First-principles data

Within ωB97M-V/C-PCM//B3LYP-D4, the aqueous cleavage of the Ge-Si bond of Ge(SiH3)(OH)2-SiH3 (a cluster model of SiGe) by HF with HCl (3 further explicit waters, etchant at 1 mol/L, its parts already together, an alternative to the lowest path found, direct path with no adduct) (remark: this method missed its lab check; ωB97M-V's barriers for Ge and SiGe are far above those from measured etch rates) is found to have a largest free energy barrier at 25 °C measured from the reactants or any preceding minimum of 163.1 kJ/mol. In experiments on Ag (Fm-3m), the cohesive energy is 2.95 eV per atom (0 K). silver (#225) was studied in PBEsol, where its crystal binding energy relative to isolated atoms equals 3.09 eV atom⁻¹. the V + Rh system (two neutral atoms in free space) (head-on approach along the lowest potential curve found, at the stated c.m. energy) was studied in scalar-relativistic PBE0 (remark: not checked against measurements), where its closest-approach distance at 1 eV equals 1.559 Å, its closest-approach distance at 3 eV equals 1.504 Å, its closest-approach distance at 10 eV equals 1.385 Å, its closest-approach distance at 30 eV equals 1.224 Å, its closest-approach distance at 100 eV equals 1.005 Å and its closest-approach distance at 300 eV equals 0.799 Å. the reaction (MeCp)* → cyclo[C(CH2)CHCHCHCH]* + H* on Ir(111) was studied in optB88-vdW//rev-vdW-DF2 (remark: the same calculation in rev-vdW-DF2 missed its lab check), where its activation barrier relative to the adsorbed reactant equals 0.61 eV.